diamond cubic Si in Fd-3m, Pt on Si's site next to interstitial F, charge +1, Cs but nearly C3v symmetry, local vibrational mode: the only one found about its light atoms, mainly a stretch of Si-F
functional: DFT (r2SCAN)
remark: further local modes may be missing
fraction of the mode's kinetic energy localized on the defect's F atom: 0.60
kinetic energy distribution (KED) fraction for one silicon atom 1.63 Å from the defect's fluorine: 0.39
tilt of the defect F atom's oscillation direction away from ⟨111⟩: 1 deg

4H-SiC, N on the C site adjacent to Mg on the Si site (N_C–Mg_Si), 4H polytype, charge -1, Cs symmetry, local vibrational mode: the 2nd highest of 2, in a phonon gap
functional: DFT (r2SCAN)
fraction of the mode's kinetic energy localized on the defect's N atom: 0.47
modal KE fraction (nearby C, higher value of 2): 0.08
mode kinetic energy fraction on the smaller contributor of 2 nearby C atoms: 0.07
squared amplitude of the normalized mass-weighted eigenvector on a Si atom 1.82 Å from the defect N, largest of 3 such values: 0.06
2nd highest kinetic energy distribution (KED) fraction among the 3 silicon atoms 1.82 Å from the defect's nitrogen: 0.04
fraction of the mode's kinetic energy on a Si atom 1.82 Å from the defect's N atom (3rd largest fraction among 3 such atoms): 0.03

monoclinic HfO₂ in No. 14, N on the O site adjacent to In on the Hf site (N_O–In_Hf), charge +4, at a 3-fold site of O, C1 symmetry, local vibrational mode: the 2nd highest of 3, mainly a stretch of O-N
functional: DFT (r2SCAN)
remark: the structure may be metastable in r2SCAN
fraction of the mode's kinetic energy localized on the defect's N atom: 0.63
modal KE fraction (O neighbour, 1.29 Å from defect N): 0.34

InGaZnO₄ in No. 10, In vacancy adjacent to Si on the Ga site (V_In–Si_Ga), Ga and Zn ordered in rows, charge -2, C1 symmetry, local vibrational mode: the 2nd highest of 4, mainly a stretch of O-Si
functional: DFT (r2SCAN)
modal KE fraction (O neighbour, 1.64 Å from defect Si): 0.55
fraction of the mode's kinetic energy localized on the defect's Si atom: 0.39